When NpPb2NaBr8 (P2/m) is calculated with r2SCAN+U, the Br 4p orbital occupancy per atom is 5.4 and the bromine 4p band centre (filled states only, valence band top at zero) is -2.32 eV.
We ran r2SCAN meta-GGA on SrTeO3 (C2) and found that its mean Bader basin volume V_Bader of Sr is 17.2 Å3, its mean Bader basin volume V_Bader of Te is 22.5 Å3 and its mean Bader basin volume V_Bader of O is 16.8 Å3.
When GaRhRuGe (F-43m) is calculated with r2SCAN meta-GGA, the λ_dip (reflectance) is 390 nm and the reflectance R(λ_dip) is 35 %.
When SnZn2Rh4Mg (P4/mmm) is calculated with r2SCAN meta-GGA, the volume per atom is 14 A^3/atom.
When CoRu2O6 (Cmmm) is calculated with r2SCAN+U, the nearest-neighbour Ru–O distance is 1.91 angstrom and the nearest-neighbour Co–O distance is 1.96 angstrom.
We ran r2SCAN meta-GGA on PaSr2K3O6 (C2/m) and found that its valence-band separation Ev1 − Ev2 is 0.00 eV.
We ran r2SCAN meta-GGA on Sn3PtTi12 (Pmmm) and found that its volume per atom is 17 A^3/atom.
We ran r2SCAN meta-GGA on Au3GaSn (P21/m) and found that its maximum ρλ over the transport axes is 17.7 ×10⁻¹⁶ Ω m².
When Pb7Sr2O16 (R-3) is calculated with r2SCAN meta-GGA, the volume per atom is 14 A^3/atom.
We ran r2SCAN meta-GGA on Sr3Cu2 (R-3) and found that its plasma frequency is 2.28 eV, its Fermi-surface rms average of vF is 3.33 ×10⁵ m/s, its interconnect figure of merit ρλ is 33.5 ×10⁻¹⁶ Ω m², its smallest principal plasma frequency is 2.15 eV, its largest principal plasma frequency is 2.54 eV and its resistivity–mean free path product along the best axis is 28.7 ×10⁻¹⁶ Ω m².
We ran r2SCAN+U on purpurite (MnPO4) and found that its total magnetic moment per atom is 0.7 μB per atom.
We ran r2SCAN meta-GGA on Sc3RuB7 (Cmcm) and found that its volume per atom is 10 A^3/atom.
When AcAsS3 (Pna21) is calculated with r2SCAN+rVV10, the volume per atom is 25 A^3/atom.
When Sn2MgNa2Se6 (C2/m) is calculated with r2SCAN+rVV10, the valence-band separation Ev1 − Ev2 is 0.06 eV.
When Pt7Zr (I4/mmm) is calculated with r2SCAN meta-GGA (remark: metallic, and in good metals electrons carry most of the heat), the B/G is 3.33, the vl is 4.26 km s⁻¹, the transverse sound velocity is 1.97 km s⁻¹, the average sound speed v_avg is 2.22 km s⁻¹, the θD is 264 K and the κ_min is 0.72 W m-1 K-1.
When Ca2Ni4GeSb3 (P-4m2) is calculated with r2SCAN meta-GGA, the Fermi-level density of states is 0.52 per eV per atom.
When Ag4Ba2GeSb3 (P-4m2) is calculated with r2SCAN+rVV10, the real dielectric function ε1(633 nm) is 5.8 and the imaginary part of the dielectric constant at a wavelength of 633 nm is 8.6.
We ran r2SCAN meta-GGA on GaInCu (P4/nmm) and found that its plasma frequency is 8.11 eV, its Fermi-surface rms average of vF is 12.3 ×10⁵ m/s, its interconnect figure of merit ρλ is 9.49 ×10⁻¹⁶ Ω m², its smallest principal plasma frequency is 7.87 eV, its largest principal plasma frequency is 8.24 eV and its resistivity–mean free path product along the best axis is 9.25 ×10⁻¹⁶ Ω m².
We ran r2SCAN+U shifted to the HSE06 gap on ZnCrVO4 (Imma) and found that its long-wavelength index of refraction is 2.11, its clamped-ion dielectric permittivity ε(∞) is 4.45, its n(589 nm) is 2.20, its long-wavelength birefringence is 0.123, its birefringence at 589 nm is 0.215 and its Abbe number is 12.
We ran r2SCAN meta-GGA on ThCr2Si2-type PrCo2Si2 (I4/mmm) and found that its single-crystal elastic constant C11 is 240 GPa, its single-crystal elastic constant C12 is 50.9 GPa, its single-crystal elastic constant C13 is 89.8 GPa, its single-crystal elastic constant C33 is 173 GPa, its single-crystal elastic constant C44 is 109 GPa and its single-crystal elastic constant C66 is 96.3 GPa.
We ran r2SCAN meta-GGA on Ag2IrCa3 (Cmmm) and found that its reflectivity at 450 nm is 54 %, its reflectivity at 550 nm is 64 %, its reflectivity at 633 nm is 68 % and its reflectivity at 650 nm is 68 %.
When W3CeRb2O12 (R-3m) is calculated with r2SCAN meta-GGA, the electric field gradient (EFG) Vzz at rubidium nuclei is -0.64 ×10²¹ V/m², the Rb quadrupolar asymmetry parameter ηQ is 0.00, the absolute value of eQV_zz/h at the rubidium nucleus is 2.07 MHz, the highest pure quadrupole resonance frequency of rubidium is 1.04 MHz, the electric field gradient (EFG) Vzz at cerium nuclei is 4.75 ×10²¹ V/m² and the Ce quadrupolar asymmetry parameter ηQ is 0.00.
We ran r2SCAN meta-GGA on Al2Pd4TiSc (P4/mmm) and found that its Al 3p orbital occupancy per atom is 2.5 and its aluminum 3p band centre (filled states only, Fermi level at zero) is -3.20 eV.
We ran r2SCAN+rVV10 on Ta3Te2Se4 (P3m1) and found that its volume per atom is 25 A^3/atom.